Computed values

Formula; Symmetry; Functional; Result; experimental value
tetragonal Ta-W-Nb compound Ta2W2Nb; I4mm; DFT-r2SCAN; "volumetric mass density 16.04 g/cm³; mean nearest-neighbour distance 2.780 Å; cell parameter a 3.238 Å; lattice constant c 16.25 Å; mean Nb-site bond distance (CN = 8) 2.824 Å"; -
tetragonal Nb-Mo-V compound Nb3MoV8; P-4m2; DFT-r2SCAN; "volumetric mass density 7.291 g/cm³; mean nearest-neighbour distance 2.635 Å; cell parameter a 5.009 Å; lattice constant c 7.101 Å; average distance from Nb to its 16 nearest neighbors 2.975 Å; average distance from Mo to its 16 nearest neighbors 2.963 Å"; -
orthorhombic TiVTaC3 (titanium vanadium tantalum carbide); Imm2; DFT-PBEsol; "volumetric mass density 8.823 g/cm³; mean nearest-neighbour distance 2.122 Å; cell parameter a 3.039 Å; lattice parameter b 4.304 Å; lattice constant c 9.087 Å; mean V-site bond distance (CN = 6) 2.129 Å"; -
A15 Fe; Pm-3n; DFT-r2SCAN; "volumetric mass density 7.733 g/cm³; mean nearest-neighbour distance 2.356 Å; cell parameter a 4.578 Å; average distance from Fe to its 12 nearest neighbors 2.617 Å"; Fe (bcc, Im-3m): density = 7.9 g/cm³ (298 K)
Pt2Al; Fm-3m; DFT-r2SCAN; "volumetric mass density 14.37 g/cm³; mean nearest-neighbour distance 2.501 Å; cell parameter a 5.777 Å; mean Pt-site bond distance (CN = 4) 2.501 Å"; -
cubic In4BiSb3 (indium bismuth antimonide); P-43m; DFT-r2SCAN; "volumetric mass density 5.950 g/cm³; mean nearest-neighbour distance 2.855 Å; cell parameter a 6.607 Å; average distance from Sb to its 4 nearest neighbors 2.849 Å; average distance from Bi to its 4 nearest neighbors 2.898 Å"; -
Pb4GeS3Se2; I4mm; DFT-r2SCAN; "volumetric mass density 7.095 g/cm³; mean nearest-neighbour distance 2.781 Å; cell parameter a 4.214 Å; lattice constant c 30.46 Å; mean Ge-site bond distance (CN = 6) 2.975 Å"; -
tetragonal La-Y-Au-Zn compound La5YAu4Zn2; I4mm; DFT-r2SCAN; "volumetric mass density 9.036 g/cm³; mean nearest-neighbour distance 3.183 Å; cell parameter a 5.291 Å; lattice constant c 22.34 Å; average distance from Y to its 8 nearest neighbors 3.157 Å; average distance from La to its 8 nearest neighbors 3.253 Å"; -
monoclinic CaP2 (calcium phosphide); P2_1/m; DFT-PBEsol; "volumetric mass density 2.913 g/cm³; mean nearest-neighbour distance 2.476 Å; cell parameter a 4.062 Å; lattice parameter b 3.597 Å; lattice constant c 8.099 Å; cell angle beta (conventional cell) 100.6 deg"; -
Sc3Ir2In; P4/mmm; DFT-r2SCAN; "volumetric mass density 9.376 g/cm³; mean nearest-neighbour distance 2.826 Å; cell parameter a 3.139 Å; lattice constant c 11.40 Å; mean In-site bond distance (CN = 14) 3.321 Å"; -
Rb2InScS4; P-3m1; DFT-r2SCAN; "volumetric mass density 3.836 g/cm³; mean nearest-neighbour distance 2.805 Å; cell parameter a 3.885 Å; lattice constant c 15.20 Å; mean In-site bond distance (CN = 6) 2.660 Å"; -
tetragonal Tl2PtBr2Cl4; I4/mmm; DFT-r2SCAN; "volumetric mass density 5.978 g/cm³; mean nearest-neighbour distance 2.632 Å; cell parameter a 7.073 Å; lattice constant c 10.05 Å; mean Cl NN distance 2.332 Å; mean Br NN distance 2.477 Å"; -
rhombohedral K2InBiCl6 (potassium indium bismuth chloride); R3; DFT-r2SCAN; "volumetric mass density 2.999 g/cm³; mean nearest-neighbour distance 2.846 Å; cell parameter a 7.709 Å; lattice constant c 19.84 Å; mean K-site bond distance (CN = 6) 3.185 Å"; -
HfIn2Zn; I-4m2; DFT-r2SCAN; "volumetric mass density 9.658 g/cm³; mean nearest-neighbour distance 2.929 Å; cell parameter a 4.142 Å; lattice constant c 9.489 Å; mean Zn-site bond distance (CN = 12) 3.076 Å"; -
tetragonal Ta-Nb-Cr compound TaNb3Cr8; P-4m2; DFT-r2SCAN; "volumetric mass density 8.820 g/cm³; mean nearest-neighbour distance 2.578 Å; cell parameter a 4.882 Å; lattice constant c 6.918 Å; average distance from Ta to its 16 nearest neighbors 2.893 Å; average distance from Nb to its 16 nearest neighbors 2.897 Å"; -
hexagonal LaLiO2 (lanthanum lithium oxide); P6_3/mmc; DFT-r2SCAN; "volumetric mass density 4.132 g/cm³; mean nearest-neighbour distance 1.947 Å; cell parameter a 3.767 Å; lattice constant c 11.63 Å; mean Li-site bond distance (CN = 2) 1.779 Å"; -
HfAuIn; Cmcm; DFT-r2SCAN; "volumetric mass density 12.63 g/cm³; mean nearest-neighbour distance 2.906 Å; cell parameter a 3.426 Å; lattice parameter b 22.14 Å; lattice constant c 3.400 Å; minimum nearest-neighbour distance for Au 2.855 Å"; -
tetragonal Ba-Au-Zn compound Ba4AuZn; P4/mmm; DFT-r2SCAN; "volumetric mass density 5.246 g/cm³; mean nearest-neighbour distance 3.459 Å; cell parameter a 4.098 Å; lattice constant c 15.30 Å; mean Au-site bond distance (CN = 8) 3.443 Å"; -
Zn2Pb2SeS3; Pm; DFT-HSE06; "volumetric mass density 5.962 g/cm³; mean nearest-neighbour distance 2.468 Å; cell parameter a 6.360 Å; lattice parameter b 4.052 Å; lattice constant c 7.786 Å; cell angle beta (conventional cell) 91.14 deg"; -
tetragonal Zr-V-Sn compound ZrVSn; P4/nmm; DFT-r2SCAN; "volumetric mass density 7.394 g/cm³; mean nearest-neighbour distance 2.789 Å; cell parameter a 3.892 Å; lattice constant c 7.733 Å; mean V-site bond distance (CN = 8) 2.745 Å"; -
tetragonal Ni-Au-Sn compound NiAuSn4; P4/mmm; DFT-r2SCAN; "volumetric mass density 8.912 g/cm³; mean nearest-neighbour distance 2.763 Å; cell parameter a 4.529 Å; lattice constant c 6.634 Å; mean Ni-site bond distance (CN = 8) 2.740 Å"; -
tetragonal YAlO2S; P4mm; DFT-HSE06; "volumetric mass density 4.117 g/cm³; mean nearest-neighbour distance 2.047 Å; cell parameter a 3.643 Å; lattice constant c 5.467 Å; mean Y-site bond distance (CN = 4) 2.263 Å"; -
rhombohedral Sr-Au-Ni-Zn compound SrAuNiZn; R3m; DFT-r2SCAN; "volumetric mass density 7.811 g/cm³; mean nearest-neighbour distance 2.649 Å; cell parameter a 4.378 Å; lattice constant c 15.70 Å; mean Au-site bond distance (CN = 6) 2.560 Å"; -
tetragonal Ba-Sr-Y compound BaSr2Y; P4/mmm; DFT-r2SCAN; "volumetric mass density 3.318 g/cm³; mean nearest-neighbour distance 3.932 Å; cell parameter a 4.375 Å; lattice constant c 10.50 Å; mean Sr-site bond distance (CN = 13) 4.189 Å"; -